Simulation summary

- ordered Ge0.25Si0.75 [P3m1], biaxially strained by +3% in the (0001) plane: r2SCAN wavenumber of the lowest-lying optical phonon at the Brillouin zone centre (negative if imaginary) 92.15 cm^-1
- MgZn4CdO6 [C2]: rSCAN (remark: doubtful: it includes the strain energy of another functional's geometry) enthalpy of formation -1.8 eV per atom